{"compound": "Gd3RbK2S6", "space_group": "C2/m", "method": "SevenNet-l3i5 (machine-learned potential)", "lowest zone-center optical phonon frequency (negative if imaginary) [cm^-1]": 71.96}